Task: estimate the r²SCAN result for BHfNTi (space group Cmcm).
Answer: density 9.41 g/cm³, energy above competing phases 9 meV/atom, cohesive energy 6.95 eV/atom and states at Fermi level 0.34 per eV per atom

Q: What does r²SCAN give for HoPbPd2 (space group P63/mmc)?
A: The density is 11.95 g/cm³, the energy above competing phases is 30 meV/atom and the states at Fermi level is 0.46 per eV per atom.

Q: What does r²SCAN give for hexagonal Laves phase Ir3Mg2Si?
A: The density is 11.78 g/cm³, the energy above competing phases is 48 meV/atom, the cohesive energy is 5.47 eV/atom and the states at Fermi level is 0.61 per eV per atom.

Q: What does r²SCAN give for B3Ca4LiN6 (space group Im-3m)?
A: The density is 2.65 g/cm³, the energy above competing phases is -41 meV/atom and the cohesive energy is 5.43 eV/atom.
Measurements on B3Ca4LiN6 (Im-3m) find a density of 2.615 g/cm³ (cubic, X-ray density).

Q: What does r²SCAN give for Rh3InPbSe2 (space group R-3m)?
A: The density is 9.66 g/cm³, the energy above competing phases is 11 meV/atom, the cohesive energy is 4.25 eV/atom and the states at Fermi level is 0.27 per eV per atom.

Q: What does r2SCAN+rVV10 give for TbPb2Bi (space group P4/mmm)?
A: The density is 11.27 g/cm³, the energy above competing phases is 166 meV/atom and the states at Fermi level is 0.43 per eV per atom.

Task: estimate the r²SCAN result for Na2AsH (space group Cmcm).
Answer: density 2.33 g/cm³ and energy above competing phases -38 meV/atom

Task: estimate the r²SCAN result for Ba4CsNb3O12 (space group R-3m).
Answer: density 5.21 g/cm³ and cohesive energy 6.15 eV/atom